Computed values

compound & symmetry & system & theory & remark & result \\
\hline
HfZrO4 & Pc & vacancy of O next to a vacancy of Zr, on the O site with 1 Hf + 2 Zr neighbours at a mean 2.11 Å, net spin 1 μB at charge -1 and 0 μB at charge -2 & HISS & one charge is never the lowest (negative U); such values missed their lab check & vertical emission energy for radiative electron capture at charge state -1 2.93 eV; vertical excitation energy from the defect level to the CBM, initial charge state -2 6.07 eV \\
alpha-Al₂O₃ & R3̄c & C on the O site, spin magnetic moments of 2 and 1 μB in charge states 0 and -1, respectively & HISS & such values missed their lab check & vertical emission energy for radiative electron capture at charge state 0 3.46 eV; vertical excitation energy from the defect level to the CBM, initial charge state -1 6.55 eV; vertical PL energy, valence band hole captured by the defect at q = -1 2.90 eV; vertical photoionization energy for hole emission from charge state 0 5.98 eV \\
wurtzite GaN & P6₃mc & complex formed by B on the Ga site and Fe on the Ga site, spin magnetic moments of 4 and 5 μB in charge states +1 and 0, respectively & r2SCAN meta-GGA & may be a broken-symmetry spin state; such energies were too low in their lab check & vertical emission energy for radiative electron capture at charge state +1 1.22 eV; vertical photoionization energy for hole emission from charge state +1 1.15 eV \\
wurtzite ZnO & P6₃mc & complex formed by Ga on the Zn site and a missing O atom, spin magnetic moments of 1 and 0 μB in charge states +2 and +1, respectively & DD-r²SCAN & one charge is never the lowest (negative U); the pair isn't bound at some charges; such values missed their lab check & vertical emission energy for radiative electron capture at charge state +2 0.79 eV; vertical excitation energy from the defect level to the CBM, initial charge state +1 3.14 eV; vertical PL energy, valence band hole captured by the defect at q = +1 0.21 eV; vertical photoionization energy for hole emission from charge state +2 2.56 eV \\
h-BN & P63/mmc & Be on B's site, net spin 1 μB at charge 0 and 0 μB at charge -1 & r2SCAN meta-GGA & such energies were too low in their lab check & vertical emission energy for radiative electron capture at charge state 0 4.17 eV; vertical excitation energy from the defect level to the CBM, initial charge state -1 4.50 eV; vertical PL energy, valence band hole captured by the defect at q = -1 0.29 eV; vertical photoionization energy for hole emission from charge state 0 0.62 eV \\
beta-Ga₂O₃ & C2/m & vanadium on the Ga site, Ga site with 6 O ligands, mean bond length 2.00 Å, net spin moment 1 μB when the charge is +1 and 2 μB when it is 0 & HSE06 hybrid DFT & the host also self-traps holes; such energies were too low in their lab check & vertical PL energy, valence band hole captured by the defect at q = 0 1.37 eV; vertical photoionization energy for hole emission from charge state +1 3.37 eV \\
monoclinic ZrO2 & P21/c & Ag on Zr's site, net spin 1 μB at charge 0 and 0 μB at charge -1 & DD-r²SCAN & one charge is never the lowest (negative U); the same atoms are lower as another defect; the host also self-traps holes; such values missed their lab check & vertical PL energy, valence band hole captured by the defect at q = -1 0.19 eV; vertical photoionization energy for hole emission from charge state 0 2.99 eV \\
cubic BAs & F-43m & As on B's site, net spin 1 μB at charge +1 and 0 μB at charge 0 & r2SCAN meta-GGA & such energies were too low in their lab check & vertical emission energy for radiative electron capture at charge state +1 0.40 eV; vertical excitation energy from the defect level to the CBM, initial charge state 0 0.50 eV; vertical PL energy, valence band hole captured by the defect at q = 0 0.88 eV; vertical photoionization energy for hole emission from charge state +1 0.98 eV \\